Calculated properties

Within DFT (PBE), orthorhombic iron palladium germanide (FePd2Ge2) (Pmma) is found to have a lattice parameter a of 5.390 Å, a lattice constant b of 3.930 Å and a c of 7.603 Å.
tetragonal As2FeMn2O9 (I4cm) was studied in PBE+U, where its lattice parameter a equals 9.393 Å and its c equals 9.977 Å.